{"formula": "clean (111) facet of Cu₂O", "case": "etch step SOCl2(g) → Cl (on 1 Cu) + SOCl (on 3 Cu), with the surface's Cu-Cu and Cu-Cu formed, and Cu-Cu, Cu-Cu, Cu-Cu and Cu-Cu parted (SOCl2 breaking its S-Cl bond), cell area 1.24 nm²", "xc": "r2SCAN+rVV10", "remark": "the surface is metastable, as it has a lower form", "zero-point term in the energy of reaction, referenced to the separated reactants [eV]": 0.00}
{"formula": "ordered In₀.₂₅Al₀.₇₅P", "sg": "P-43m", "case": "aluminum-site nickel, atomically ordered alloy", "xc": "DD-RSH-CAM", "remark": "less sure for a partly filled d or f shell; this method missed its lab check", "transition level ε(0/1-) measured from the VBM [eV]": 0.38, "transition level ε(0/1-) measured down from the CBM [eV]": 2.17}
{"formula": "amorphous In-Zn oxide (In:Zn = 2:1)", "case": "O atom (neighbours Zn at 1.94 Å (which has 4 O), Zn at 1.98 Å (4 O), In at 2.04 Å (5 O); 3.44 Å from the defect) at interstitial H (charge -1; as H on metal; nearest metals Zn at 1.7 Å, In at 1.9 Å, Zn at 2.8 Å, Zn at 3.0 Å and Zn at 3.4 Å)", "xc": "HSE06 on r2SCAN geometries", "remark": "such values missed their lab check; a learned potential made the glass; usually not the lowest form at this charge; includes a lasting rearrangement of the glass", "C_Q(¹⁷O) [MHz]": 5.01, "EFG asymmetry parameter η": 0.76}
{"formula": "stepped W(110) surface with a single Sb adatom at a close-packed step", "xc": "transition-state theory on PBEsol with r2SCAN+rVV10's prefactor", "remark": "the same calculation in r2SCAN+rVV10 missed its lab check on barriers; the prefactor is assumed, and may be tenfold off", "step-edge exchange rate per path for adatom descent at 25 °C [s⁻¹]": 2.9e-16, "step-edge exchange rate per path for adatom descent at 100 °C [s⁻¹]": 1.1e-10, "step-edge exchange rate per path for adatom descent at 250 °C [s⁻¹]": 0.00027, "step-edge exchange rate per path for adatom descent at 400 °C [s⁻¹]": 0.94}
{"formula": "Ga₂O₃ with an amorphous structure", "case": "Ga atom (bonded to 4 O; 3.85 Å from the defect) at interstitial H (charge -1; as a hydroxyl; nearest metals Ga at 2.4 Å, Ga at 2.5 Å, Ga at 2.7 Å, Ga at 3.3 Å and Ga at 3.3 Å)", "xc": "r2SCAN", "remark": "not checked against measurements; a learned potential made the glass; metals trap two of the electrons; includes a lasting rearrangement of the glass; without the cell's charged background, about 0.2 eV higher per unit of positive charge; with the core hole its sign may differ", "initial-state chemical shift of the Ga 1s binding energy from its mean in the defect-free film [eV]": -0.12, "change in the atom's initial-state Ga 1s binding energy on introducing the defect [eV]": 0.19}
{"formula": "Fe", "sg": "Im-3m", "case": "cleavage along a (100) plane doped with P at Fe sites, 3.22 P atoms/nm² (1 per 4 primitive surface cells), charge-neutral supercell, cleaved between atomic layers 1.39 Å apart", "xc": "PBEsol", "max. atomic magnetic moment (rigid opening displacement δ = 0.25 Å) [μ_B]": 2.45, "max. atomic magnetic moment (rigid opening displacement δ = 0.45 Å) [μ_B]": 2.56, "max. atomic magnetic moment (rigid opening displacement δ = 0.6 Å) [μ_B]": 2.61, "max. atomic magnetic moment (rigid opening displacement δ = 0.65 Å) [μ_B]": 2.62, "max. atomic magnetic moment (rigid opening displacement δ = 0.9 Å) [μ_B]": 2.65, "max. atomic magnetic moment (rigid opening displacement δ = 1.4 Å) [μ_B]": 2.79}
{"formula": "gaseous AlH3(OH2)", "case": "name: aquatrihydridoaluminium", "xc": "G0W0@ωB97X-D3(BJ)//ωB97X-D3(BJ)", "ionisation energy of occupied level 1, counted from the highest, degenerate levels grouped [eV]": 10.6}
{"formula": "GaN:Ca (P63mc, [Ca] = 1.2×10²¹ cm⁻³, 2.78% of Ga sites)", "case": "periodic charge-neutral doping, pristine r2SCAN lattice constants, SOC not included", "xc": "LAK on r2SCAN geometries", "remark": "not checked against measurements; its carriers are neither clearly free nor bound", "normalised unfolded VB group velocity vs. the undoped VB, at the one-hole-per-dopant Fermi level": 0.91, "Bloch spectral weight retained by the unfolded valence band at the level corresponding to one hole per dopant [%]": 78, "share of the band on Ca in the valence band at the level that one hole per dopant would reach [%]": 0.7, "fraction of undoped valence-band states on the atom that the dopant replaces, at EF for one hole per dopant [%]": 0.7}
{"formula": "pristine (0001) facet of Ti", "case": "ordered monolayer of the carboxylic acid C9H18O2 (R-COOH → RCOO* + ½ H2, R = octyl), areal density 3.85 nm⁻², 2-molecule supercell", "xc": "r2SCAN+rVV10 on rev-vdW-DF2 geometries", "remark": "not checked against measurements; r2SCAN+rVV10's magnetism here may be an artefact; a carboxylate has bent over, and binds through its carbon too; without spin, though the layer may be magnetic", "reaction energy per molecule relative to the uncoated surface and gas-phase molecules (negative = favorable) [eV]": -5.98}
{"formula": "amorphous ternary oxide containing indium and zinc in a mole ratio of 5 to 1", "case": "O atom (bonded to 4 In; 3.50 Å from the defect) at interstitial H (charge +1; as a hydroxyl; nearest metals In at 2.6 Å, In at 2.7 Å, In at 2.7 Å, In at 2.8 Å and In at 2.8 Å)", "xc": "LAK on r2SCAN geometries", "remark": "such values missed their lab check; a learned potential made the glass", "C_Q(¹⁷O) [MHz]": -2.45}
{"formula": "amorphous 1:2:1 indium-gallium-zinc oxide", "case": "H atom (neighbours Zn at 1.61 Å (which has 4 O), Ga at 1.76 Å (3 O); nearest O at 2.53 and 2.68 Å) at an O vacancy holding one H (charge -1; as H on metal; the missing O was bonded to 2 Ga and 1 Zn; nearest metals Ga at 1.4 Å, Ga at 2.1 Å, Zn at 2.6 Å, Ga at 2.9 Å and Ga at 3.1 Å)", "xc": "LAK on r2SCAN geometries", "remark": "such values missed their lab check, which had only other elements; a learned potential made the glass; it may ionize in a larger cell; metals trap two of the electrons, and in HSE06 such forms are almost never as stable as charge +1", "NQCC C_Q for ²H [MHz]": 0.079, "EFG asymmetry parameter η": 0.14}
{"formula": "dissociation of adsorbed N₂H₄ into 2 adsorbed NH₂ on Mo(321) at a Br precoverage of 6.3 nm⁻²", "case": "supercell area of 1.11 nm²", "xc": "harmonic transition-state theory on RPBE//rev-vdW-DF2", "remark": "any barrier to entering the layer is left out", "log₁₀ of the reaction probability per gas-surface collision at 300 °C, without blocking by the layer": -5.4}
{"formula": "InGaZnO₄ with an amorphous structure", "case": "Zn atom (bonded to 5 O; 3.61 Å from the defect) at an O vacancy holding one H (charge -1; as H on metal; the missing O was bonded to 1 In, 1 Ga and 1 Zn; nearest metals Zn at 1.7 Å, In at 1.9 Å, Ga at 2.3 Å, Ga at 2.6 Å and Ga at 3.1 Å)", "xc": "HSE06 on r2SCAN geometries", "remark": "such values missed their lab check; a learned potential made the glass; it may ionize in a larger cell; metals trap two of the electrons, and in HSE06 such forms are almost never as stable as charge +1", "⁶⁷Zn quadrupolar coupling constant C_Q [MHz]": -15.7}
{"formula": "hydroxylated wurtzite ZnO(0001) with 5.6 bridging OH/nm²", "case": "reaction O-SnBr3* + H2O → O-SnBr2(OH)* + HBr (co-reactant's ligand exchange; following O-H* + SnBr4 → O-SnBr3* + HBr; the grafted Sn is bonded to one O and one OH of the surface), 1.08 nm² supercell", "xc": "HSE06-D3(BJ)//r2SCAN+rVV10", "remark": "r2SCAN+rVV10 missed its lab check on barriers; a lower path may exist; other bonds change too; the barrier may be largely the molecule's release from another site; the polar slab has an unscreened field; the products lie above the transition state; the reference surface relaxed to a lower form; the saddle covers only part of the step; the saddle may be that of another motion", "activation barrier relative to the adsorbed state [eV]": 1.05, "ΔETS with reactants at infinite separation as reference [eV]": -0.26, "overall activation energy, largest rise from any state to a later one, with desorption included [eV]": 2.10}
{"formula": "amorphous Ga-Zn oxide (Ga:Zn = 1:2)", "case": "O atom (neighbours Ga at 1.86 Å (which has 4 O), Ga at 1.91 Å (5 O), Zn at 1.94 Å (4 O)), defect-free, quenched sample 6, 1 eV broadening, energy scale calibrated to ZnO's measured peak", "xc": "r2SCAN with half a core hole", "remark": "such values missed their lab check; a learned potential made the glass", "photon energy at which the O K-edge absorption cross section first reaches 0.25 Mb [eV]": 532.68, "center of mass of the O K-edge XAS spectrum between 528 and 548 eV [eV]": 539.06, "photon energy of the 1st of 2 absorption maxima at the oxygen K edge [eV]": 535.0, "O K-edge photoabsorption peak location (no. 2 of 2) [eV]": 536.9}
{"formula": "wurtzite CdSe (P63mc) with Br on 1.39% of the Se sites (2.4×10²⁰ cm⁻³)", "case": "periodic array of neutral dopants, at the undoped r2SCAN+rVV10 lattice, no spin-orbit coupling", "xc": "TASK on r2SCAN geometries", "remark": "the same calculation in HSE06 missed its lab check", "calculated doping-induced band gap change between the host-like band edges [eV]": -0.017}